We ran PBE on the (100) surface of IrCoGeSi (P21) (4.6 Å film) and found that its average nearest-neighbor distance is 2.318 angstrom, its distance between the top and bottom atomic planes of the slab is 3.483 angstrom and its closest atom–atom distance is 2.256 angstrom.
We ran PBE+D3(BJ) on a sheet of W2S3Se (Cm) (2 layers) and found that its average nearest-neighbor distance is 2.428 angstrom, its height difference Δz between the highest and lowest atoms is 9.492 angstrom and its mean layer spacing is 6.186 angstrom.
We ran PBE+D3(BJ) on a freestanding sheet of ZrVS2Se2 (Pm, no. 6) (2 monolayers) and found that its average nearest-neighbor distance is 2.459 angstrom, its height difference Δz between the highest and lowest atoms is 8.949 angstrom and its mean layer spacing is 5.809 angstrom.
We ran PBEsol on theta-alumina(001) surface (film thickness 16.4 Å) and found that its average nearest-neighbor distance is 1.775 angstrom, its distance between the top and bottom atomic planes of the slab is 15.37 angstrom and its closest atom–atom distance is 1.709 angstrom.
We ran PBE on the (010) surface of CaZrSi2 (Amm2) (10.2 Å film) and found that its average nearest-neighbor distance is 2.640 angstrom, its distance between the top and bottom atomic planes of the slab is 8.845 angstrom and its closest atom–atom distance is 2.394 angstrom.
We ran PBEsol on CaF2-type cobalt disilicide(110) surface (film thickness 5.6 Å) and found that its average nearest-neighbor distance is 2.276 angstrom, its distance between the top and bottom atomic planes of the slab is 3.769 angstrom and its closest atom–atom distance is 2.262 angstrom.
When WMoSi4(010) surface (Cmmm, no. 65) (film thickness 11.7 Å) is calculated with r²SCAN, the average nearest-neighbor distance is 2.541 angstrom, the distance between the top and bottom atomic planes of the slab is 10.20 angstrom and the closest atom–atom distance is 2.492 angstrom.
When orthorhombic barium iodide(010) surface (film thickness 10.9 Å) is calculated with PBE, the average nearest-neighbor distance is 3.485 angstrom, the distance between the top and bottom atomic planes of the slab is 11.24 angstrom and the closest atom–atom distance is 3.484 angstrom.
We ran PBE on a freestanding sheet of Mo4TeSeS6 and found that its average nearest-neighbor distance is 2.448 angstrom, its height difference Δz between the highest and lowest atoms is 3.678 angstrom, its unit-cell parameter a is 6.467 angstrom, its cell length b is 11.21 angstrom, its average distance d_avg from Se to the 3 nearest atoms is 2.546 angstrom and its average distance d_avg from Te to the 3 nearest atoms is 2.718 angstrom.
When Cs2NiO2(110) surface (I4/mmm, no. 139) (film thickness 12.3 Å) is calculated with PBEsol, the average nearest-neighbor distance is 2.203 angstrom, the distance between the top and bottom atomic planes of the slab is 9.246 angstrom and the closest atom–atom distance is 1.683 angstrom.
We ran PBE on Pb3S2Se(100) surface (Imm2, no. 44) (film thickness 6.5 Å) and found that its average nearest-neighbor distance is 2.964 angstrom, its distance between the top and bottom atomic planes of the slab is 4.287 angstrom and its closest atom–atom distance is 2.922 angstrom.
We ran PBEsol on a (11-20) slab of Si3C (approx. thickness 8 Å, Sn instead of the outermost Si) and found that its average nearest-neighbor distance is 2.019 angstrom, its height difference Δz between the highest and lowest atoms is 8.701 angstrom and its distance from a substituted site to the nearest host atom in the film is 2.655 angstrom.
When the (001) surface of RuNiGe2 (P21/m) (18.9 Å film) is calculated with PBEsol, the average nearest-neighbor distance is 2.380 angstrom, the distance between the top and bottom atomic planes of the slab is 17.95 angstrom and the closest atom–atom distance is 2.325 angstrom.
When C40 tungsten disilicide(0001) surface (film thickness 8.8 Å) is calculated with r²SCAN, the average nearest-neighbor distance is 2.487 angstrom, the distance between the top and bottom atomic planes of the slab is 6.733 angstrom and the closest atom–atom distance is 2.428 angstrom.
When Al2GaNP2(11-20) surface (P3m1, no. 156) (film thickness 5.5 Å) is calculated with PBEsol, the average nearest-neighbor distance is 2.101 angstrom, the distance between the top and bottom atomic planes of the slab is 4.346 angstrom and the closest atom–atom distance is 1.810 angstrom.
We ran PBEsol on a (0001) film of Ru2Ir (about 13 Å thick ({111} on the underlying cubic axes), with Fe for the outermost Ru) and found that its average nearest-neighbor distance is 2.600 angstrom, its height difference Δz between the highest and lowest atoms is 10.74 angstrom and its distance from a substituted site to the nearest host atom in the film is 2.590 angstrom.
We ran PBE on anti-NiAs-type niobium nitride(10-10) surface (film thickness 10.3 Å) and found that its average nearest-neighbor distance is 2.172 angstrom, its distance between the top and bottom atomic planes of the slab is 9.084 angstrom and its closest atom–atom distance is 2.136 angstrom.
When HfTaC2(11-20) surface (R-3m, no. 166) (film thickness 6.3 Å) is calculated with LDA, the average nearest-neighbor distance is 2.098 angstrom, the distance between the top and bottom atomic planes of the slab is 4.680 angstrom and the closest atom–atom distance is 2.040 angstrom.
When a (0001) slab of gallium oxide (approx. thickness 9 Å, Al instead of the outermost Ga) is calculated with PBEsol, the average nearest-neighbor distance is 1.877 angstrom, the height difference Δz between the highest and lowest atoms is 6.803 angstrom and the distance from a substituted site to the nearest host atom in the film is 1.844 angstrom.
When niobium monoxide(110) surface (Pm-3m, no. 221) (film thickness 4.0 Å) is calculated with PBEsol, the average nearest-neighbor distance is 1.990 angstrom, the distance between the top and bottom atomic planes of the slab is 2.673 angstrom and the closest atom–atom distance is 1.984 angstrom.
When the (100) surface of Ga2Al3P2As3 (Imm2) (8.0 Å film) is calculated with PBE, the average nearest-neighbor distance is 2.391 angstrom, the distance between the top and bottom atomic planes of the slab is 6.601 angstrom and the closest atom–atom distance is 2.342 angstrom.
When a freestanding sheet of 2H-tungsten disulfide (P63/mmc, no. 194) (thickness 1 layer) is calculated with rev-vdW-DF2, the average nearest-neighbor distance is 2.416 angstrom, the height difference Δz between the highest and lowest atoms is 3.155 angstrom and the unit-cell parameter a is 3.170 angstrom.
When TiNbO4(010) surface (Cmmm, no. 65) (film thickness 13.4 Å) is calculated with LDA, the average nearest-neighbor distance is 1.927 angstrom, the distance between the top and bottom atomic planes of the slab is 12.68 angstrom and the closest atom–atom distance is 1.810 angstrom.
When alpha-tungsten trioxide(100) surface (P4/ncc, no. 130) (film thickness 13.1 Å) is calculated with r²SCAN, the average nearest-neighbor distance is 1.787 angstrom, the distance between the top and bottom atomic planes of the slab is 13.12 angstrom and the closest atom–atom distance is 1.696 angstrom.
We ran PBEsol on the (010) surface of HfMoAs2 (Imm2) (7.1 Å film) and found that its average nearest-neighbor distance is 2.575 angstrom, its distance between the top and bottom atomic planes of the slab is 5.799 angstrom and its closest atom–atom distance is 2.469 angstrom.
We ran PBEsol on PdAuSn8(010) surface (C222, no. 21) (film thickness 11.5 Å) and found that its average nearest-neighbor distance is 2.770 angstrom, its distance between the top and bottom atomic planes of the slab is 8.533 angstrom and its closest atom–atom distance is 2.730 angstrom.
We ran PBEsol on the (100) surface of TaSiAs (P4/nmm) (8.7 Å film) and found that its average nearest-neighbor distance is 2.565 angstrom, its distance between the top and bottom atomic planes of the slab is 7.012 angstrom and its closest atom–atom distance is 2.453 angstrom.
When phi-AgIn2(101) surface (film thickness 8.9 Å) is calculated with PBE, the average nearest-neighbor distance is 2.916 angstrom, the distance between the top and bottom atomic planes of the slab is 7.575 angstrom and the closest atom–atom distance is 2.855 angstrom.
When the (010) surface of MnP-type PdSi (Pnma) (6.9 Å film) is calculated with PBE, the average nearest-neighbor distance is 2.399 angstrom, the distance between the top and bottom atomic planes of the slab is 4.928 angstrom and the closest atom–atom distance is 2.373 angstrom.
When a freestanding sheet of 1T-SnSSe (2 monolayers) is calculated with PBE+D3(BJ), the average nearest-neighbor distance is 2.639 angstrom, the height difference Δz between the highest and lowest atoms is 8.996 angstrom and the mean layer spacing is 5.919 angstrom.
We ran PBEsol on L12 TiZn3(111) surface (Pm-3m, no. 221) (film thickness 8.9 Å) and found that its average nearest-neighbor distance is 2.612 angstrom, its distance between the top and bottom atomic planes of the slab is 6.832 angstrom and its closest atom–atom distance is 2.596 angstrom.
When CaPd2As2(100) surface (I4/mmm, no. 139) (film thickness 8.7 Å) is calculated with PBE, the average nearest-neighbor distance is 2.603 angstrom, the distance between the top and bottom atomic planes of the slab is 7.044 angstrom and the closest atom–atom distance is 2.462 angstrom.